Calculated properties

- interstitial H near the interface of monoclinic ZrO2(001) on amorphous SiO2, 1.5 Å into the amorphous SiO2 from interface 1, bonded to 1 O at charge +1, bonded to 1 Si at charge -1: HISS (remark: one site in one model; includes a wider rearrangement of the stack; not converged with the cell's size; its depth differs with its charge; the same calculation in HSE06 missed its lab check) Et − EV (+1/-1, m-ZrO2) 4.99 eV
- monolayer SnSe2 on a polar monolayer of α-In2Se3-type Al2Se3, 1×1 on 1×1 cells, the polar layer strained to fit, the polar layer's dipole towards SnSe2, which lies on its fourfold side: rev-vdW-DF2 with spin-orbit coupling (remark: not checked against measurements; rough, as the gap is nearly or fully closed) valence band offset (VBO) of SnSe2 measured upward from the polar layer's valence band edge -0.675 eV, SnSe2 VBM vs. vacuum below the polar layer -7.418 eV, conduction band offset of SnSe2 relative to the polar layer -1.754 eV, SnSe2 CB edge vs. vacuum below the polar layer -6.738 eV
- ZnSe (F-43m) with Al on 1.56% of the Zn sites (3.4×10²⁰ cm⁻³), periodic array of neutral dopants, at the undoped r2SCAN lattice, no spin-orbit coupling: TASK on r²SCAN geometries (remark: not checked against measurements) band velocity renormalization v/v_undoped at the Fermi surface (corrected for Brillouin-zone folding) 1, retained spectral weight (unfolded band, Fermi surface) 99 %, Al character of the band at the Fermi surface 1.0 %, projected weight of the undoped band on the atom to be replaced, at the Fermi surface 0.7 %
- W substituting for Ru at the coincidence interface of RuAl(110) with Ta-terminated WC-type TaN(0001), solute coverage 1 atom per 1.51 nm², 6:10 coincidence cell, 24.7° rotation, TaN strained 1.6% and -0.5%: r²SCAN (remark: this method missed its lab check; an idealized interface, with no sites tried inside the TaN; the host has moments that may be an artifact; the conductor would break within itself first) Δ(2γ_int) per solute atom in the Rice-Wang model, solute on the TaN fracture surface (negative = embrittling) 0.89 eV, change in ideal work of separation per unit area on solute segregation, solute remaining on the TaN surface 0.09 J/m²
- unpassivated In0.5Ga0.5As(110) surface, etch step (*As)2(*AsBr)InBr → the surface without it + InBr(g) (InBr leaving; once the site has reacted with 1 Br2), A = 1.46 nm² per surface cell: HSE06-D3(BJ)//r²SCAN+rVV10 (remark: not checked against measurements; it's only for a move to another site; the alloy is an ordered stand-in) ΔEr for forming the adsorbed products, before they desorb 1.62 eV
- amorphous In-Ga-Zn-O (In:Ga:Zn = 1:3:6), O atom (neighbours Zn at 1.92 Å (which has 4 O), Zn at 1.94 Å (4 O), In at 2.02 Å (4 O)), non-defective cell, melt-quench realization 7, spectrum broadened by 1 eV, photon energies calibrated using the experimental ZnO peak: LAK with a full core hole on r²SCAN geometries (remark: not checked against measurements; a learned potential made the glass) O K-edge XANES peak height (absolute cross section, peak 1 of 3) 0.82 Mb, X-ray absorption cross-section σ at the 2nd of 3 O K-edge peaks 0.83 Mb, oxygen K-edge X-ray absorption cross section at peak 3 of 3 0.48 Mb
- bixbyite Y2O3, nearest-neighbor V_O–Hf_Y pair, charge 0, spin 1/2, on the Y site with 6 O at a mean 2.28 Å, about C1 symmetry, nucleus: O with 4 Y at 2.22 to 2.29 Å, 4.28 Å from the atom with the most spin: HSE ¹⁷O principal hyperfine coupling constant (smallest in magnitude) -10.6 MHz, oxygen-17 hyperfine interaction tensor eigenvalue with the middle absolute value -11.0 MHz, principal component of A(¹⁷O) with the largest absolute value -19.3 MHz, core-polarization contribution to the ¹⁷O isotropic hyperfine coupling constant 1.78 MHz
- α-cristobalite SiO2(101) with 4.9 single silanols per nm², band of the O-H stretch of weakly hydrogen-bonded OH bonded to Hf and Si (one mode per cell) at the reacting site after the step Si-O-H* + HfCl4 → Si-O-HfCl3* + HCl (earlier: SiCl4 binds at O-H and loses Cl as HCl, then H2O replaces the grafted group's Cl with OH, releasing HCl (three times)), 1.6 nm² cell: GGA-PBEsol (remark: not checked against measurements; the product may have lower forms; rough, from few k-points) integrated IR absorption intensity per cell, summed over both in-plane polarisations 340 km/mol
- amorphous InGaZnO4 with 6.9 OH per nm², Ga atom (in C2H6GaO; bonded to O and C, and to 2 O of the surface) of the adsorbed product of the step O-GaEt2* + H2O → O-GaEt(OH)* + C2H6 (earlier: GaEt3 binds at O-H and loses Et as C2H6), coverage 0.86 per nm²: PBEsol ΔSCF on r²SCAN+rVV10 geometries (remark: not checked against measurements; one small patch, and a learned potential made the glass; the surface is metastable, as it has a lower form; the product may have lower forms) Ga 2p3/2 chemical shift relative to Ga bonded to 3 C in gaseous triethylgallium -0.81 eV
- amorphous In-Ga-Zn oxide (In:Ga:Zn = 10:1:1), O atom (bonded to 2 In and 2 Zn at 1.92 to 2.24 Å), defect-free, quenched sample 6: LAK on r²SCAN geometries (remark: such values missed their lab check; a learned potential made the glass) electric quadrupole coupling constant C_Q of the O-17 nucleus 1.56 MHz
- Co_4 supported on non-terminated Si(100) with a p(2×2) buckled-dimer structure, adsorbed without reacting with the surface: rev-vdW-DF2 (remark: the same calculation in r2SCAN+rVV10 missed its lab check; an atom lies within the surface; may include a change of the surface itself; the two forms lie at unlike depths, so it's no preference of shape; rests on an intact structure that is metastable against reacting with the surface; its magnetic state differs between methods; the flat form isn't level) flat-lying to heaped or upright conversion energy 2.39 eV
- ZB GaN containing 8.33% calcium and 8.33% tin (cation basis), unstressed, disorder represented by a single Ga40Ca4Sn4N48 quasirandom cell: r²SCAN (remark: not checked against measurements) lattice constant a 4.596 Å
- amorphous In-Ga-Zn-O (In:Ga:Zn = 2:1:3), Zn atom (bonded to 4 O; 3.98 Å from the defect) at an O vacancy holding two H (charge +2; as one H on metal and a hydroxyl; the missing O was bonded to 3 In and 1 Zn; nearest metals In at 2.1 Å, In at 2.1 Å, Zn at 2.5 Å, In at 2.6 Å and Zn at 3.2 Å): LAK on r²SCAN geometries (remark: such values missed their lab check; a learned potential made the glass; the sign means little, as η is near 1) ⁶⁷Zn quadrupole coupling C_Q (eQV_zz/h) 12.9 MHz
- surface-hydroxylated m-HfO2(-111) (2.3 OH_t and 2.3 OH_br per nm²), Al atom (in AlClHO; bonded to O and Cl, and to 2 O of the surface) of the adsorbed product of the step O-AlMeCl* + H2O → O-AlCl(OH)* + CH4 (earlier: AlMe2Cl monomer binds at O-H and loses Me as CH4), 0.76 nm⁻² coverage: PBEsol ΔSCF on r²SCAN+rVV10 geometries (remark: its lab check passed, but had no case like this; its calibration, in a metal, may not carry over; the product may have lower forms) EB(Al 2p3/2) (adsorbate-free surface E_vac = 0, calibrated to one experimental line) 79.37 eV
- As on Si's site with added H near the interface of HfO2/SiO2 on Si0.75Ge0.25(001) strained to Si, 3.1 Å into the Si0.75Ge0.25 from interface 1, the upper (001) face of Si0.75Ge0.25 against SiO2: r²SCAN (remark: one site in one model; the passivant doesn't stay bonded at the defect; this method missed its lab check) Si-H bond length, charge state 0 1.483 Å, harmonic ν(Si-H) at charge state 0 2178 cm^-1, anharmonically corrected Si-H stretching frequency, q = 0 2085 cm^-1, Si-D stretch frequency in the harmonic approximation, charge state 0 1567 cm^-1, anharmonic ν(Si-D), q = 0 1519 cm^-1
- the reaction Si3H8* + Cl* → SiH3SiH2SiH2* + HCl* on Co/Si-terminated CoSi(100) precovered with 8.5 Cl per nm², 1.17 nm² cell: r²SCAN+rVV10//rev-vdW-DF2 (remark: the same calculation in rev-vdW-DF2 missed its lab check on clean surfaces' barriers; the surface itself rearranges; it may split as it lands; the layer rearranges into a higher form than its reference, and a lower one may exist; the barrier may be too high, as the path starts above the reactants' lowest state; the slab's lower magnetic state isn't used) activation barrier with respect to the separately adsorbed reactants 2.05 eV